Formula & Symmetry & Theory & Elastic constant (C11) [GPa] & Elastic constant (C12) [GPa] & Elastic constant (C13) [GPa] & Elastic constant (C33) [GPa] & Elastic constant (C44) [GPa] & Elastic constant (C66) [GPa] \\
\hline
Ag2MnSnS4 & I-4 & r2SCAN & 69.3 & 52.8 & 51.6 & 67.2 & 19.0 & 22.6 \\